formula & space group & system & theory & result \\
\hline
La3PAs2 & Immm & (001) surface, 19.3 Å film & r2SCAN & electronic DOS in a window of about ±0.2 eV centered on the Fermi energy 0.161 states/eV per atom \\
SnInMg$_{2}$Sr & I4mm & - & BEEF-vdW & electronic DOS in a window of about ±0.2 eV centered on the Fermi energy 0.262 states/eV per atom \\
Zn$_{2}$PtZr (110) & F$\bar{4}$3m & 4.5 Å film & LDA & electronic DOS in a window of about ±0.2 eV centered on the Fermi energy 0.980 states/eV per atom \\
AgLa$_{2}$Si & P2$_{1}$/m & - & r2SCAN & electronic DOS in a window of about ±0.2 eV centered on the Fermi energy 0.986 states/eV per atom \\
AlTi$_{5}$Sb$_{2}$ (101) & I4/mcm & 9.2 Å film & r2SCAN & electronic DOS in a window of about ±0.2 eV centered on the Fermi energy 1.068 states/eV per atom \\
Cu$_{2}$RhSc (100) & I4/mmm & 5.5 Å film & HSE06 & electronic DOS in a window of about ±0.2 eV centered on the Fermi energy 0.376 states/eV per atom \\
face-centered cubic Ir (311) & - & 13.9 Å film & v2-sregTM & electronic DOS in a window of about ±0.2 eV centered on the Fermi energy 1.128 states/eV per atom \\
Ag$_{5}$Pt$_{2}$ (001) & C2/m & 12.4 Å film & LDA & electronic DOS in a window of about ±0.2 eV centered on the Fermi energy 0.382 states/eV per atom \\
AlInScY & F$\bar{4}$3m & - & rev-vdW-DF2 & electronic DOS in a window of about ±0.2 eV centered on the Fermi energy 0.486 states/eV per atom \\
Fe3Si4 & C2/m & (010) surface, 9.0 Å film & r2SCAN & electronic DOS in a window of about ±0.2 eV centered on the Fermi energy 0.504 states/eV per atom; spin polarisation in the vicinity of the Fermi level -26.34 %; maximum local spin moment 2.497 μ_B \\
La$_{5}$NS$_{4}$ (11$\bar{2}$0) & R$\bar{3}$m & 7.9 Å film & PBEsol & electronic DOS in a window of about ±0.2 eV centered on the Fermi energy 0.622 states/eV per atom \\
In$_{2}$Ti$_{2}$N (10$\bar{1}$1) & R$\bar{3}$m & 5.4 Å film & HISS & electronic DOS in a window of about ±0.2 eV centered on the Fermi energy 0.660 states/eV per atom \\
Sn$_{4}$Pd$_{3}$ & R$\bar{3}$m & - & PBEsol & electronic DOS in a window of about ±0.2 eV centered on the Fermi energy 0.354 states/eV per atom \\
Ba2SrAg & Pnma & (100) surface, 8.5 Å film & HLE17 & electronic DOS in a window of about ±0.2 eV centered on the Fermi energy 1.383 states/eV per atom \\
Nb$_{2}$Ti$_{2}$CN$_{3}$ (110) & P4/mmm & 10.8 Å film & PBEsol & electronic DOS in a window of about ±0.2 eV centered on the Fermi energy 0.400 states/eV per atom \\
Y2NiN2 & I4/mmm & - & r2SCAN+rVV10 & electronic DOS in a window of about ±0.2 eV centered on the Fermi energy 0.180 states/eV per atom \\